First-principles data

Within r²SCAN with semicore states, an In atom (bonded to 6 O at 2.10 to 2.35 Å) in non-crystalline InGaZnO4 (defect-free quenched configuration #3) (remark: such values missed their lab check, which had only other elements; a learned potential made the glass) is found to have a quadrupole coupling C_Q of ¹¹⁵In of 141 MHz.